Calculated properties

crystal  symmetry  theory  result
CoSbS  P213  PBEsol, with HSE06's band energies  momentum relaxation time of holes 77 fs; hole mobility from full matrix elements, along the best axis 320 cm²/(V s); size of the Seebeck coefficient with 10¹⁸ holes per cm³, by that model 480 μV/K; holes' density-of-states mass on HSE06's bands 1.55 mₑ; weighted electron mobility, the mobility times the density-of-states mass to the power 3/2 240 cm²/(V s); weighted hole mobility, the mobility times the density-of-states mass to the power 3/2 620 cm²/(V s)
BaZrN2  P4/nmm  PBEsol, with HSE06's band energies  momentum relaxation time of holes 15 fs; hole mobility along c, where the crystal is tetragonal, trigonal or hexagonal 11 cm²/(V s); hole mobility from full matrix elements, along the best axis 52 cm²/(V s); size of the Seebeck coefficient with 10¹⁸ holes per cm³, by that model 440 μV/K; holes' density-of-states mass on HSE06's bands 0.91 mₑ; electron mobility in the basal plane, where the crystal is tetragonal, trigonal or hexagonal 140 cm²/(V s)
Zn2SeS  P-4m2  PBEsol, with HSE06's band energies  momentum relaxation time of holes 26 fs; hole mobility along c, where the crystal is tetragonal, trigonal or hexagonal 48 cm²/(V s); hole mobility from full matrix elements, along the best axis 68 cm²/(V s); size of the Seebeck coefficient with 10¹⁸ holes per cm³, by that model 440 μV/K; holes' density-of-states mass on HSE06's bands 0.67 mₑ; electron mobility in the basal plane, where the crystal is tetragonal, trigonal or hexagonal 520 cm²/(V s)
InSbS3  Pnma  PBEsol, with HSE06's band energies  momentum relaxation time of holes 10 fs; size of the Seebeck coefficient with 10¹⁸ holes per cm³, by that model 590 μV/K; holes' density-of-states mass on HSE06's bands 3.46 mₑ; weighted hole mobility, the mobility times the density-of-states mass to the power 3/2 98 cm²/(V s)